Simulation summary

With r2SCAN, we obtain for C on S's site next to Mo on W's site in 2H-WS2 (P63/mmc) (2H polytype, at the measured lattice, charge 0) (remark: such values missed their lab check, which had only other elements) a ΔE_B(S 2p) w.r.t. perfect bulk (initial-state approx., 1 atom, 2.3 Å from defect center) of -0.05 eV, an initial-state W 4f core-level binding-energy shift relative to the perfect crystal, averaged over 2 atoms 2.4 Å from the defect center of -0.21 eV, an initial-state S 2p core-level binding-energy shift relative to the perfect crystal, averaged over 2 atoms 2.6 Å from the defect center of -0.08 eV, an initial-state S 2p core-level binding-energy shift relative to the perfect crystal, averaged over 2 atoms 3.2 Å from the defect center of -0.10 eV, an initial-state W 4f core-level binding-energy shift relative to the perfect crystal, averaged over 2 atoms 3.3 Å from the defect center of -0.04 eV and a ΔE_B(S 2p) w.r.t. perfect bulk (initial-state approx., 1 atom, 3.4 Å from defect center) of -0.04 eV. With r2SCAN, we obtain for the P-vacancy pair (P_S–V_Mo) in molybdenite (moly disulfide) (No. 194) (2H stacking, cell parameters taken from experiment, defect charge -3) (remark: such values missed their lab check, which had only other elements; an unsure alignment) a ΔE_B(S 2p) w.r.t. perfect bulk (initial-state approx., 1 atom, 2.1 Å from defect center) of -0.78 eV, an initial-state S 2p core-level binding-energy shift relative to the perfect crystal, averaged over 2 atoms 2.5 Å from the defect center of -1.52 eV, an initial-state Mo 3d core-level binding-energy shift relative to the perfect crystal, averaged over 2 atoms 2.5 Å from the defect center of -1.78 eV, an initial-state S 2p core-level binding-energy shift relative to the perfect crystal, averaged over 2 atoms 3.4 Å from the defect center of -1.14 eV, an initial-state Mo 3d core-level binding-energy shift relative to the perfect crystal, averaged over 2 atoms 3.5 Å from the defect center of -1.46 eV and an initial-state S 2p core-level binding-energy shift relative to the perfect crystal, averaged over 2 atoms 3.6 Å from the defect center of -2.22 eV.